Calculated properties

PBE+D3(BJ) gives AuGaS2 (space group #129) (constrained to the AuGaSe2 lattice) an average nearest-neighbor distance of 2.540 Å and a mean S-site bond distance (CN = 6) of 2.716 Å.
PBEsol gives BeO (space group Fm-3m) a calculated energy gap of 8.1 eV. In experiments on BeO (P63mc), the band gap is 10.6 eV.
MACE-MPA-0 (machine-learned potential) gives Sc5Al2N7 (space group #166) a Voigt–Reuss–Hill shear modulus of 146.0 GPa, a Young's modulus (Voigt–Reuss–Hill average) of 356.8 GPa, a C11 of 424.8 GPa, a C12 of 127.3 GPa, a C13 of 87.32 GPa and a C33 of 471.4 GPa.
PBEsol predicts that Cd6S5Se (space group #156) (remark: doubtful) has a direction-averaged optical dielectric constant of 6.824 and a long-wavelength index of refraction (isotropic average) of 2.612.
PBE predicts that CdHgZnSe3 (space group P3m1) has a V/N of 28 Å^3/atom.
PBEsol gives BaPbTi2O6 (space group Fm-3m) a unit-cell parameter a of 7.900 Å, a crystallographic density Dx of 7.225 g/cm^3, an average nearest-neighbor distance of 2.139 Å, a distance from oxygen to the closest atom in its first coordination shell of 1.975 Å and a maximum distance from O to its first-shell neighbors of 1.975 Å.
r2SCAN predicts that PbC2SiO8 (space group #156) (remark: doubtful) has an electronic density of states near the Fermi level (within about 0.4 eV) of 0.546 states/eV per atom.
MACE-MPA-0 (machine-learned potential) gives SnSiO4 (space group #109) a lowest optical phonon frequency at Γ (imaginary shown as negative) of -69.06 cm-1.